First-principles data

monoclinic Bi2Sb2Se3STe2 (space group Cm, No. 8) was studied in r2SCAN+rVV10, where its mean electron mass equals 0.15 m_e. SnGeSe2 (space group R-3m) (+0.5% biaxial strain in the (0001) plane) was studied in r²SCAN, where its volume equals 25 Å³/atom. Within GGA-PBEsol, monoclinic Sn2Si3Ge5 (space group Cm, No. 8) (+1.2% biaxial strain in the (100) plane) is found to have a lattice constant a of 13.55 Å, a lattice constant b of 4.122 Å, a lattice constant c of 10.11 Å, a density of 4.656 g/cm³, a mean distance to the nearest neighbour of 2.466 Å and a shortest distance from Si to its first shell of neighbours of 2.422 Å. Within GGA-PBE, rhombohedral Li2HfMoO6 (space group R-3, No. 148) is found to have a calculated band gap of 2.2 eV.